Computed values

| compound | symmetry | system | functional | remark | result |
|---|---|---|---|---|---|
| α-aluminum(III) oxide | #167 | Al-site Pd, Q = -1, S = 1, ~C3 | r2SCAN on HSE06 geometries | - | integrated spin density summed over all Al sites 0.00 electrons; integrated spin density summed over all O sites 0.66 electrons; integrated spin density summed over all Pd sites 1.34 electrons |
| wurtzite AlN | P63mc | Hf on Al's site next to Mg on Al's site, charge -1, spin 1/2, about Cs symmetry | PBEsol on HSE06 geometries | - | integrated spin density summed over all Al sites 0.39 electrons; integrated spin density summed over all Hf sites 0.26 electrons; integrated spin density summed over all Mg sites 0.00 electrons; integrated spin density summed over all N sites 0.35 electrons |
| HfZrO4 | Pc | Al on Hf's site next to Al on Zr's site, polar orthorhombic phase, Hf and Zr in alternate (001) planes, charge -1, spin 1/2, about C1 symmetry | HSE06 | this charge is never the stable one | integrated spin density summed over all Al sites -0.01 electrons; integrated spin density summed over all Hf sites -0.01 electrons; integrated spin density summed over all O sites 1.03 electrons; integrated spin density summed over all Zr sites -0.01 electrons |